DFT results

hydroxylated (001) surface of monoclinic HfO₂ with 7.6 bridging OH groups per nm², band of the symmetric Si-C stretch of CH3 bonded to Si (one mode per cell) at the reacting site after the step O-H* + SiMe3(NMe2) → O-SiMe3* + HNMe2, 1.1 nm² cell by DFT (PBEsol) (remark: the product may have lower forms) → ⟨d⟩ of the stretching bonds 1.872 Å
OH-terminated α-cristobalite SiO₂(101) with 4.9 OH nm⁻² as single silanols, reaction O-ZrCl3* + H → O-ZrCl2* + HCl (ligand's removal by a hydrogen atom; following O-H* + ZrCl4 → O-ZrCl3* + HCl; the grafted Zr is bonded to one O and one OH of the surface), 1.63 nm² cell by r2SCAN+rVV10 (remark: not checked against measurements) → E(TS) − E(adsorbed reactants) 0.18 eV, saddle-point energy relative to the reactant asymptote 0.14 eV, activation barrier for the reverse reaction, starting from the adsorbed products 0.27 eV, overall barrier height including desorption, max(Ej − Ei) over all states i and later states j 0.59 eV
a single Ir adatom on bare TiN(100) by r2SCAN+rVV10 → d_min(adatom–N) at the lowest-energy adsorption site 1.96 Å, had at the global-minimum site (zero at the clean surface's outermost atom) 1.71 Å, Bader charge at the preferred adsorption site -0.69 e, unsigned Hirshfeld spin moment of the adatom in its ground-state adsorption site 0.69 μB
Mg→Ni substitution (Mg in place of Ni) at the Σ3 (112)[1-10] symmetric tilt GB in CsCl-structure NiAl, most stable site, one solute atom per 0.80 nm² by DFT (r2SCAN) → shortest Mg-Ni distance from the solute 2.43 Å, shortest Mg-Al distance from the solute 2.58 Å, Voronoi volume of the Mg solute 13.4 Å3
gas-phase reaction NI2 → NI + I by ωB97M-V//PBE0-D3(BJ) (remark: not checked against measurements) → DH_298 (bond dissociation enthalpy) 114.2 kJ mol⁻¹, reaction Gibbs free energy at 298 K and 1 bar 80 kJ mol⁻¹, reaction Gibbs free energy at 500 K and 1 bar 57 kJ mol⁻¹, reaction Gibbs free energy at 700 K and 1 bar 34 kJ mol⁻¹
elemental silicon, interstitial lithium by r2SCAN with HSE06 band edges (remark: a lower state may be missing) → max. stable charge state q 1 e, minimum stable charge state 0.00 e
the gas-phase addition MoO2Br2 + BCl3 → MoO(BCl2O)Br2Cl by transition-state theory with Eckart tunneling on ωB97M-V//ωB97X-D3(BJ) (remark: not checked against measurements; may be far slower at low pressure) → log10 rate constant (cm3 molecule-1 s-1, 100 °C, high-P limit) -17.2, log10 rate constant (cm3 molecule-1 s-1, 200 °C, high-P limit) -16.8, log10 rate constant (cm3 molecule-1 s-1, 300 °C, high-P limit) -16.6, log10 rate constant (cm3 molecule-1 s-1, 400 °C, high-P limit) -16.4
near-interfacial V_O defect containing 2 added H atoms, a-Al₂O₃ on a-InGa₃Zn₂O₈, 4.9 Å into the amorphous InGa3Zn2O8 from interface 1 by HISS (remark: one site in one model; a lower structure may be missing; the passivant doesn't stay bonded at the defect; a nearby site is lower; a lower state of another sort isn't counted; includes a wider rearrangement of the stack; an unsure charge correction; not checked against measurements) → total binding energy with respect to 2 isolated H atoms (positive = stable), Fermi level at the a-InGa₃Zn₂O₈ valence band edge 12.02 eV, E_bind(2 H) referenced to free atoms, positive for binding, at EF = midgap of a-InGa₃Zn₂O₈ 8.21 eV
InGaZnO₄ (amorphous), O atom (neighbours Ga at 1.79 Å (which has 3 O), Zn at 1.94 Å (4 O), Zn at 1.95 Å (4 O); 3.01 Å from the defect) at an O vacancy (charge +1; the missing O was bonded to 2 Ga and 1 Zn; nearest metals Ga at 1.7 Å, Zn at 1.9 Å, In at 2.8 Å, Ga at 2.8 Å and In at 3.4 Å) by LAK on r2SCAN geometries (remark: a learned potential made the glass; this form is never the stable one in HSE06) → s-projected atomic spin population (PAW sphere) 0.005 electrons, α minus β p-electron population in the atom's PAW sphere 0.068 electrons
SiH3(NMe2) adsorbed on hydroxylated β-Ga2O3(010), with 5.8 terminal OH and 5.8 bridging OH per nm², coverage 0.73 per nm², intact by r2SCAN+rVV10 → E_def(surface) 0.05 eV, adsorbate preparation energy 0.03 eV, adsorbate-slab interaction energy, excluding deformation energies -0.84 eV, ΔEc,nl on adsorption (nonlocal dispersion term) -0.33 eV
F_O at the 180° domain wall on (100) in polar orthorhombic HfO₂ (space group Pca2_1), with the tetragonal pattern reversed and the polar layers in register, charge +1, defect at (0.25, 0.75, 0.25) of the non-polar parent's cell, 3-fold O site, one defect per 51 Å² of wall by HSE06 on r2SCAN+rVV10 geometries (remark: not checked against measurements; the wall slides freely from some places; uncorrected for its images' field, which can attract the wall) → defect binding energy at the domain wall, where positive values favour binding 0.324 eV
TiO₂ in its rutile form, (101) film strained 50% of the way to the lattice of RhO2, space group P21/c by r2SCAN+rVV10 (remark: not checked against measurements) → deformation energy vs. the unstressed lattice 3.7 meV per formula unit, mean biaxial stress (negative if compressive) -2.6 GPa, in-plane lattice-mismatch strain via basal parameter a (negative if compressive) -1.22 %, in-plane film strain due to the mismatch in c (positive if tensile) 2.28 %